wurtzite AlN (space group P6₃mc, #186), +2.4% uniaxial deformation along [112̄0] by MEAM (force field) => E(ε) − E(0) 2.243 meV per atom, uniaxial stress (+ tensile, − compressive) 2.272 GPa
BP (space group P63/mmc), -0.5% uniaxial strain along [1-100] by GFN1-xTB (tight binding) => E(ε) − E(0) 0.436 meV per atom, uniaxial stress (+ tensile, − compressive) -1.788 GPa
Ga4PN3 (space group P-43m), +1% biaxial strain in the (111) plane by DFT-PBEsol => E(ε) − E(0) 2.479 meV per atom, average in-plane stress (σ_xx + σ_yy)/2 (tensile > 0) 3.102 GPa
monoclinic LuTiO₃Cl (space group C2/m, #12), ε_biax = +1.6% in the (010) plane, all other strains zero by DFT-PBE (remark: doubtful) => E(ε) − E(0) 4.136 meV per atom